Computed values

formula, symmetry, theory, volume [Å³ per atom]
CaGa4In, P6/mmm, r2SCAN meta-GGA, 21